{"compound": "clean (-111) facet of m-HfO2", "system": "band of the Hf-N stretch of N bonded to two C and Hf (mixed with the torsion of CH3 bonded to N; one mode per cell) at the reacting site after the step SiMe2(NMe2)2 → SiMe2(NMe2)* + NMe2*, cell covering 1.3 square nanometres", "method": "r2SCAN+rVV10", "remark": "the product may have lower forms; less sure, as it couples to atoms that were held", "relative contribution of the named vibration to the band [%]": 33}
{"compound": "amorphous SiO2 with a surface OH density of 4.1 nm⁻²", "system": "band of the symmetric Si-O stretch of O bonded to two Si (mixed with the motion of the slab's own bonds; rock of CH2 bonded to C and Si; one mode per cell) at the reacting site before the step O-H* + O-Si(nPr)Cl2* → (O)2Si(nPr)Cl* + HCl (earlier: Si(nPr)Cl3 binds at O-H and loses Cl as HCl), cell covering 1.5 square nanometres", "method": "r2SCAN+rVV10", "remark": "one small patch, and a learned potential made the glass; less sure, as it couples to atoms that were held", "relative contribution of the named vibration to the band [%]": 27}
{"compound": "Si(100)-(2×1), with one H on each dimer atom", "system": "band of the skeletal bend at CH bonded to two C and Hf (the 2nd highest in wavenumber of 3 such; 2 modes per cell) at the reacting site after the step Si-H* + Hf(MeCp)2Me(OMe) → Si-Hf(MeCp)2(OMe)* + CH4, 1.2 nm² cell", "method": "r2SCAN+rVV10", "remark": "the product may have lower forms", "relative contribution of the named vibration to the band [%]": 65}
{"compound": "(0001)-oriented β-Si3N4 with 6.0 NH2 and 6.0 NH surface species per nm²", "system": "band of the bend of SiH bonded to two Cl and N (mixed with the bend of NH bonded to two Si; the higher in wavenumber of 2 such; one mode per cell) at the reacting site after the step N-H* + SiHCl3 → N-SiHCl2* + HCl, cell covering 1.5 square nanometres", "method": "r2SCAN+rVV10", "remark": "the product may have lower forms", "relative contribution of the named vibration to the band [%]": 73}